{"formula": "anatase TiO2(001) with a terminal hydroxyl coverage of 4.7 OH/nm²", "case": "reaction O-H* + TiCp(NMe2)3 → O-Ti(NMe2)3* + CpH (first ligand exchange), 1.28 nm² slab cell", "xc": "r2SCAN+rVV10", "Bader net atomic charge on the reacting H atom, transition state [e]": 0.43, "Bader net atomic charge on the reacting Ti atom, transition state [e]": 2.05}
{"formula": "the aqueous cleavage of the Ge-Si bond of Ge(OH)2-Si on an edge of a ten-atom cage cut from silicon and capped with H, as on a (100) face, with Si elsewhere (a cluster model of SiGe) by HF", "case": "3 further explicit waters, etchant at 1 mol/L, associative path", "xc": "ωB97M-V/C-PCM//B3LYP-D4", "remark": "this method missed its lab check; no saddle was found, so a constrained structure stands in for it", "Gibbs free energy of TS2 (Ge–Si bond cleavage) relative to the separated reactants at 25 °C [kJ mol⁻¹]": 133.8}